With transition-state theory on r²SCAN+rVV10, we obtain for the reaction Ru(acac)3 → C15H20O6Ru* + H* (by C-H scission; Ru(acac)3 = tris(acetylacetonato)ruthenium) at a full inhibitor layer of butanethiol (bound by BuSH → C4H9S* + ½ H2; 5.7 per nm²), less one molecule per cell, on bare Ru(0001) slab (at a gas pressure of 10 Pa, in a 1.57 nm² simulation cell) (remark: not checked against measurements; a product has no bond to the surface, and might desorb; with estimated vibrations) a log10 of the reverse rate constant in s⁻¹ at 250 °C of 3.9.
Calculations on the reaction [C6H5N]H* + Ru(EtCp)2 → [C6H5N]Ru(EtCp)* + EtCpH (Ru(EtCp)2 = bis(ethylcyclopentadienyl)ruthenium) at a full inhibitor layer of aniline (bound by aniline → C6H6N* + H*; 1.7 per nm²) on bare noncrystalline HfO2 (at a gas pressure of 10 Pa, in a 1.19 nm² simulation cell) with transition-state theory on optB88-vdW//r²SCAN+rVV10 (remark: not checked against measurements; crowded by its periodic images; one patch of a glass that a learned potential made; with estimated vibrations) yield a log10(net TOF / s⁻¹) at 150 °C, without competing reactions of -24.4, a log10(net TOF / s⁻¹) at 250 °C, without competing reactions of -19.8 and a log10(net TOF / s⁻¹) at 350 °C, without competing reactions of -16.7.
Calculations on RuO4 adsorbed on bare Cu(110) slab (at a gas pressure of 10 Pa, in a 1.08 nm² simulation cell) with transition-state theory on rev-vdW-DF2//r²SCAN+rVV10 (remark: this method missed its lab check on desorption) yield a log₁₀ of the equilibrium fractional surface coverage of the undissociated molecule at 250 °C, reactions excluded of 0.0.
Calculations on the reaction Mo(CO)6 → Mo(CO)5* + CO* at a full inhibitor layer of butylphosphonic acid (bound by BuPO3H2 → PC4H10O3* + ½ H2; 5.6 per nm²), less one molecule per cell, on bare TiN(100) (1.78 nm² cell) with optB88-vdW//r²SCAN+rVV10 (remark: not checked against measurements; a surface atom is drawn up, over an unknown barrier; from a constrained structure, not a true saddle) yield a saddle-point energy relative to the isolated reactants of 5.32 eV and a transition-state energy difference between the inhibited and uninhibited surfaces (inhibited − uninhibited, each at its best site) of 6.14 eV.
Calculations on the reaction MoCl5 → MoCl4* + Cl* on W(110)-(2×1)-O (0.5 ML, threefold hollow sites) (at a gas pressure of 10 Pa, in a 1.13 nm² simulation cell) with transition-state theory on rev-vdW-DF2//r²SCAN+rVV10 (remark: this method missed its lab check on sticking probabilities; an upper limit; no saddle was found) yield a log10(net TOF / s⁻¹) at 150 °C, without competing reactions of 4.2, a log10(net TOF / s⁻¹) at 250 °C, without competing reactions of 4.1, a log10(net TOF / s⁻¹) at 350 °C, without competing reactions of 4.1 and a log10(net TOF / s⁻¹) at 450 °C, without competing reactions of 4.1.
With transition-state theory on HSE06-D3(BJ)//r²SCAN+rVV10, we obtain for the reaction MoH(C5H5)2* + H2 → MoH2(C5H5)2* + H* (with that H on an atom that held the fragment, and then MoC10H12 leaves to the gas) on amorphous SiO2 with 4.1 OH per nm², carrying the product of O-H* + MoCp2H2 → O-MoH(C5H5)2* + H2 (1.45 nm² cell, gas at 10 Pa) (remark: not checked against measurements; an approximate top, which may be no true saddle; one patch of a glass that a learned potential made; the precursor's own reaction is doubtful; the slab has a lower form) an Arrhenius E_a of the reaction from the adsorbed state at 250 °C of 1.23 eV, a log10 of the rate constant from the adsorbed state in s⁻¹ at 250 °C of -0.2, a log10 of the reverse rate constant in s⁻¹ at 250 °C of -0.2 and a log10 γ (γ = reaction probability per collision) at 250 °C of -12.7.